Simulation summary

the reaction HCOOH* → COOH* + H* on Ir(211) precovered with 12.8 F per nm², 1.09 nm² cell by harmonic transition-state theory on optB88-vdW//rev-vdW-DF2 (remark: the same calculation in rev-vdW-DF2 missed its lab check on clean surfaces' barriers; the layer rearranges into a higher form than its reference, and a lower one may exist) -> log10 of the forward rate constant in s⁻¹ (200 °C) -1.7, log10 of the forward rate constant in s⁻¹ (300 °C) 0.7, log10 of the forward rate constant in s⁻¹ (400 °C) 2.5, log10 of the backward rate constant in s⁻¹ (300 °C, per site at unit coverages) 1.3